## NaCsTe (F-43m)
r²SCAN results
electron effective mass m*: 0.30 mₑ

## GaSeF (P2_1/m)
LDA results
remark: doubtful
harmonic average of the effective mass of holes over crystal directions: 0.523 mₑ

## GeSiO4 (Cmmm), +4.5% shear strain between [001] and [100]
r²SCAN results
calculated min. direct gap: 3.953 eV

## Lu3C2 (P-3m1), on the lattice of Y3C2
PBEsol results
DOS near EF (about ±0.2 eV): 0.405 states/eV per atom
orientationally averaged unscreened plasma frequency: 1.917 eV
in-plane Drude plasma frequency: 2.328 eV
Drude plasma frequency for light polarized along c: 0.440 eV
directionally averaged resistivity–mean free path product: 38.28 10⁻¹⁶ Ω m²
ρλ figure of merit for basal-plane transport: 26.29 10⁻¹⁶ Ω m²

## Mn8N (Fm-3m)
r²SCAN results
remark: without LO-TO splitting
top zone-centre optical mode: 439 cm⁻¹

## iron monoboride (Cmcm), +2.25% shear strain between [100] and [001]
rVV10+SOC results
net magnetization: 0.72 μB per atom
experiment: unstrained FeB (Pnma): saturation moment per atom 0.56 μB (extrapolated to 0 K)

## NiTaP2 (P6_3/mmc)
HISS results
average volume per atom: 13.6 A^3/atom

## NiAlP (F-43m)
BLYP results
DOS near EF (about ±0.2 eV): 0.214 states/eV per atom
⟨vF⟩: 5.100 10⁵ m/s

## Ag2CdSiS3Se (Cm)
MACE-MPA-0 (machine-learned potential) results
average volume per atom: 23.9 A^3/atom

## TaNbMo (Imma)
PBEsol results
DOS near EF (about ±0.2 eV): 0.468 states/eV per atom
G_VRH: 75.37 GPa
Young's modulus (Voigt–Reuss–Hill average): 202.9 GPa
orientationally averaged unscreened plasma frequency: 4.545 eV
directionally averaged resistivity–mean free path product: 14.17 10⁻¹⁶ Ω m²
polycrystalline Poisson's ratio ν (Hill average): 0.346

## LuLi5F8 (I-4m2)
SevenNet-l3i5 (machine-learned potential) results
softest optical mode frequency at q = 0 (negative if unstable): 80.50 cm⁻¹

## Ti2NiAu (P4mm)
r²SCAN results
a-axis length: 3.165 Å
unit-cell edge length c: 6.026 Å
ρ_calc: 9.665 g/cm³
⟨dNN⟩: 2.620 Å
shortest Ti nearest-neighbour distance: 2.525 Å
distance from titanium to the furthest atom in its first coordination sphere: 3.258 Å